silicon (100) (clean p(2×2) buckled-dimer starting surface, added chlorine coverage 10.2 nm⁻²), one impact of a neutral 25 eV Ar atom, incident along the normal, aimed at a point 0.1 Å from the middle of the widest gap between the top atoms, on a line that passes 0.29 Å from Cl 1.1 Å below the top and 0.60 Å from Si 3.0 Å below the top, slab at 0 K, depths below the host's highest atom, negative above it | r2SCAN molecular dynamics (remark: one trajectory, not a mean) | projectile depth d(t = 60.1 fs) -0.06 Å | projectile depth d(t = 91.1 fs) -0.22 Å | projectile depth d(t = 164.9 fs) -1.10 Å | projectile depth d(t = 200.9 fs) -1.59 Å | projectile depth d(t = 236.9 fs) -2.08 Å | projectile depth d(t = 308.9 fs) -3.04 Å
chlorinated monoclinic HfO2(-111), with 2.3 terminal Cl and 6.9 bridging Cl per nm², one impact of a neutral 25 eV Ar atom, incident along the normal, aimed at a point 0.1 Å from the highest atom, which is Cl, on a line that passes 0.07 Å from Cl 2.1 Å above the top and 0.70 Å from Hf 0.2 Å below the top, slab at 0 K, depths below the host's highest atom, negative above it | r2SCAN molecular dynamics (remark: one trajectory, not a mean) | projectile depth d(t = 78.6 fs) -3.62 Å | projectile depth d(t = 115.4 fs) -4.01 Å | projectile depth d(t = 154.4 fs) -4.42 Å | projectile depth d(t = 193.4 fs) -4.83 Å
graphite(0001) surface, one impact of a neutral 14 eV Ar atom, approach at 45° from perpendicular, extrapolated incoming path passing two first-layer C atoms at 1.42 and 0.43 Å, target temperature 0 K, depth increasing inward from the highest host atom | r2SCAN molecular dynamics (remark: one trajectory, not a mean) | projectile depth d(t = 47.4 fs) -1.66 Å | projectile depth d(t = 59.7 fs) -1.86 Å | projectile depth d(t = 71.8 fs) -2.15 Å | projectile depth d(t = 83.9 fs) -2.48 Å | projectile depth d(t = 107.9 fs) -3.15 Å | projectile depth d(t = 119.9 fs) -3.49 Å
bare W(100) surface, one impact of a neutral 15 eV He atom, target at 0 K, bombarded at normal incidence, line of incidence 1.18 Å from W in the surface plane and 1.37 Å from W 1.5 Å beneath it, depth zero at the highest host atom, negative on the vacuum side | r2SCAN molecular dynamics (remark: one trajectory, not a mean) | projectile depth d(t = 0.5 fs) -3.27 Å | projectile depth d(t = 2.9 fs) -2.62 Å | projectile depth d(t = 5.3 fs) -1.97 Å | projectile depth d(t = 7.8 fs) -1.32 Å | projectile depth d(t = 10.4 fs) -0.68 Å | projectile depth d(t = 13.4 fs) -0.10 Å
1L-MoS₂, one impact of a neutral 35 eV Ar atom, 0° off normal, aimed 0.1 Å from the center of the most open top-layer hollow, initial line of flight 1.73 and 1.87 Å from two top S atoms, T_sub = 0 K, depth w.r.t. the uppermost host atom (+ below, − above) | r2SCAN molecular dynamics (remark: one trajectory, not a mean) | projectile depth d(t = 37.4 fs) 0.59 Å | projectile depth d(t = 70.7 fs) 1.88 Å | projectile depth d(t = 159.7 fs) 3.39 Å | projectile depth d(t = 198 fs) 5.36 Å | projectile depth d(t = 217.9 fs) 6.65 Å
bare Pt(111) surface, one impact of a neutral 4 eV Xe atom, approach at 45° from perpendicular, extrapolated incoming path passing two first-layer Pt atoms at 1.08 and 1.87 Å, target temperature 0 K, depth increasing inward from the highest host atom | r2SCAN molecular dynamics (remark: one trajectory, not a mean) | projectile depth d(t = 1.3 fs) -4.24 Å | projectile depth d(t = 27.2 fs) -3.79 Å | projectile depth d(t = 53.6 fs) -3.33 Å | projectile depth d(t = 80.1 fs) -2.86 Å | projectile depth d(t = 107.4 fs) -2.42 Å | projectile depth d(t = 137.1 fs) -2.07 Å
Si0.5Ge0.5(100)-(2×1), with one Cl on each dimer atom, one impact of a neutral 25 eV Ar atom, incident along the normal, on a line that passes 0.53 Å from Cl 2.0 Å above the top and 1.22 Å from Ge at the top, slab at 0 K, depths below the host's highest atom, negative above it | r2SCAN molecular dynamics (remark: one trajectory, not a mean) | projectile depth d(t = 1.2 fs) -5.66 Å | projectile depth d(t = 7.1 fs) -5.01 Å | projectile depth d(t = 13 fs) -4.36 Å | projectile depth d(t = 19.3 fs) -3.72 Å | projectile depth d(t = 25.7 fs) -3.23 Å | projectile depth d(t = 29.6 fs) -3.07 Å
bare Mo(110) surface, one impact of a neutral 15 eV Ar atom, 0° off normal, aimed 0.1 Å from the center of the most open top-layer hollow, initial line of flight 1.56 and 1.72 Å from two top Mo atoms, T_sub = 0 K, depth w.r.t. the uppermost host atom (+ below, − above) | r2SCAN molecular dynamics (remark: one trajectory, not a mean) | projectile depth d(t = 49.9 fs) -0.67 Å | projectile depth d(t = 77.5 fs) -1.18 Å | projectile depth d(t = 96.1 fs) -1.83 Å | projectile depth d(t = 113.1 fs) -2.48 Å | projectile depth d(t = 129.8 fs) -3.12 Å | projectile depth d(t = 146.4 fs) -3.76 Å